- ZrY$_2$BaTe$_6$ [P$\bar{3}$1m]: DFT (r2SCAN) formation energy -1.57 eV per atom
- NiLaO [R$\bar{3}$m]: DFT (r2SCAN) formation energy -2.02 eV per atom
- PdTl$_2$Se$_2$ [Pm$\bar{3}$m]: hybrid DFT (HSE06) formation energy -0.37 eV per atom
- NbBi2 [I4/mcm]: r²SCAN+rVV10 formation energy 0.05 eV per atom
- Ag$_3$YS$_2$Cl$_2$ [R$\bar{3}$m]: DFT (r2SCAN) formation energy -1.09 eV per atom
- Hf$_3$NH$_3$ [R3m]: DFT (r2SCAN) formation energy -0.94 eV per atom
- CdBa$_3$Te$_5$ [P6$_3$/m]: r²SCAN+rVV10 formation energy -1.48 eV per atom
- oP10-CrB$_4$: DFT (r2SCAN) formation energy -0.27 eV per atom
- Zn$_4$Si$_{10}$O$_{23}$F$_2$ [P1]: DFT (r2SCAN) formation energy -2.76 eV per atom
- ZnGe$_2$Se [R3m]: r²SCAN+rVV10 formation energy -0.29 eV per atom
- ThLi$_2$P$_2$ [P$\bar{3}$m1]: r²SCAN+rVV10 formation energy -1.21 eV per atom
- PtAg3 [Pm-3m]: DFT (r2SCAN) formation energy -0.02 eV per atom
- K2TeS2 [Cmc21]: r²SCAN+rVV10 formation energy -0.98 eV per atom
- Sr2CeS4 [Pbam]: r²SCAN+rVV10 formation energy -2.29 eV per atom
- Sn$_2$CuIr$_3$Ta$_3$NaSb$_2$ [R3m]: DFT (r2SCAN) formation energy -0.51 eV per atom
- InYLuSbO$_7$ [Imma]: DFT (r2SCAN) formation energy -2.73 eV per atom
- HgLi$_2$SiO$_4$ [I$\bar{4}$2m]: DFT (r2SCAN) formation energy -2.13 eV per atom
- In$_3$AuPt$_2$Ti$_3$Li$_2$ [I$\bar{4}$m2]: HSEsol formation energy -0.66 eV per atom
- Mg5Pt5Sb [P3m1]: r²SCAN+rVV10 formation energy -0.79 eV per atom
- NaNbO2 [P-6m2]: DFT (r2SCAN) formation energy -2.45 eV per atom
- Cs$_2$Te$_2$Se [Cc]: DFT-PBEsol formation energy -0.80 eV per atom
- BeTe [F$\bar{4}$3m]: DFT (r2SCAN) formation energy -0.47 eV per atom
- Rb4Pt [Cmcm]: r²SCAN+rVV10 formation energy 0.00 eV per atom
- Rb22Ca5O16 [Pm]: DFT (r2SCAN) formation energy -1.51 eV per atom